First-principles data

1. VRu2Zn (Fm-3m), (110) face, film thickness 8.4 Å: DFT-r2SCAN specific surface energy 2.4 J m⁻²
2. Sr2Cu (I4/mmm), (110) surface, 8.0 Å film: DFT-r2SCAN specific surface energy 0.5 J m⁻²
3. Sc5SiS5 (C2/m), (100) face, film thickness 16.5 Å: r2SCAN+D3(BJ) specific surface energy 1.8 J m⁻²
4. BaAgGaGe2 (I-4m2), (100) surface, 9.2 Å film: TM (remark: doubtful: it includes the strain energy of another functional's geometry) specific surface energy 0.8 J m⁻²
5. Ag4CuIn (Amm2), (010) face, film thickness 8.8 Å: PET-MAD-S 1.6 (machine-learned potential) specific surface energy 0.9 J m⁻²
6. Mg5Zn (P4/mmm), (110) surface, 8.9 Å film: DFT (LDA) (remark: doubtful: it includes the strain energy of another functional's geometry) specific surface energy 0.8 J m⁻²
7. Al12Si (Im-3), (001) surface, 11.4 Å film: DFT (LDA) (remark: doubtful: it includes the strain energy of another functional's geometry) specific surface energy 1.0 J m⁻²
8. WPd5Cu4 (P4/mmm), (101) face, film thickness 11.0 Å: EAM (force field) specific surface energy 1.8 J m⁻²
9. OsAl2 (I4/mmm), (001) face, film thickness 8.3 Å: DFT-r2SCAN specific surface energy 2.2 J m⁻²
10. V4Pd (Fmmm), (010) face, film thickness 4.2 Å: PET-OMat-S (machine-learned potential) specific surface energy 2.2 J m⁻²
11. V3AgS6 (R-3), (11-20) face, film thickness 10.9 Å: DFT-PBEsol (remark: doubtful: the reference from which the result counts may be unsound) specific surface energy 0.3 J m⁻²
12. InAl3PAs3 (P3m1), (11-20) surface, 8.1 Å film: DFT-HSE06 specific surface energy 0.6 J m⁻²
13. Zr5Te4 (I4/m), (001) surface, 5.7 Å film: SevenNet-l3i5 (machine-learned potential) specific surface energy 0.9 J m⁻²
14. Mg4NiAu2 (R-3m), (10-10) surface, 6.4 Å film: DFT (LDA) (remark: doubtful: it includes the strain energy of another functional's geometry) specific surface energy 1.2 J m⁻²
15. Hf2Au3 (P4/nmm), (001) face, film thickness 14.9 Å: DFT-HSE06 (remark: doubtful: it includes the strain energy of another functional's geometry) specific surface energy 3.0 J m⁻²
16. Zr2NbIn (P4/mmm), (110) surface, 9.9 Å film: DFT-PBEsol specific surface energy 1.8 J m⁻²